HCOOH* → HCO* + OH* on N(CH3)2-precovered Mo(110) (2.7 N(CH3)2/nm²) (simulation cell of 1.12 nm² in the surface plane) was studied in rev-vdW-DF2 (remark: this method missed its lab check on clean surfaces' barriers), where its transition-state energy relative to the adsorbed reactant equals 0.17 eV, its reverse reaction barrier with respect to separately adsorbed products equals 1.77 eV and its coverage-induced shift of the transition-state energy from its clean-surface value, both relative to the gas phase equals 0.04 eV. Ir(acac)(a) → Ir(CH3C(O)CHC(CH2)O)(a) + H(a) over Ir(100) (acac: acetylacetonate) was studied in r2SCAN+rVV10//rev-vdW-DF2 (remark: the same calculation in rev-vdW-DF2 missed its lab check), where its transition-state energy relative to the adsorbed reactant equals 0.57 eV. Within optB88-vdW//rev-vdW-DF2, the reaction Ru(CH2CHCHCH2)(PhEt)* → Ru(PhEt)* + CH2CHCHCH2* on Ru(0001) precovered with 7.5 O per nm² (1.59 nm² cell, PhEt: ethylbenzene) (remark: the same calculation in rev-vdW-DF2 missed its lab check on clean surfaces' barriers; an adsorbate's ring lies on the surface, and has nearly left its metal; an adsorbed state may be short-lived; the barrier may be far too high, as the path may not begin at the reactant's lowest pose; DFT didn't follow the whole path; the saddle is mainly another motion than the bond's breaking) is found to have a transition-state energy relative to the adsorbed reactant of 2.07 eV. the surface reaction CH2CCHC_ads → CHCCHC_ads + H_ads on single-crystal Rh(100) was studied in r2SCAN+rVV10//rev-vdW-DF2 (remark: the same calculation in rev-vdW-DF2 missed its lab check), where its transition-state energy relative to the adsorbed reactant equals 0.24 eV.